At the PET-MAD-S 1.6 (machine-learned potential) level, orthorhombic copper germanium selenide (biaxially strained by -0.5% in the (001) plane) shows a wavenumber of the lowest-lying optical phonon at the Brillouin zone centre (negative if imaginary) of 54.79 cm^-1.